{"compound": "H adsorbed on clean Si(100)-p(2×2) with tilted dimers, 8.5 atoms/nm²", "system": "removal of one surface atom as SiH2(g), 1.18 nm² slab cell", "method": "RPBE//r2SCAN+rVV10", "remark": "not checked against measurements; a rebuilt layer, which a real surface needn't reach; an upper bound", "ΔE_removal at the most favorable site found, with any ligands drawn from the surface [eV]": 3.82}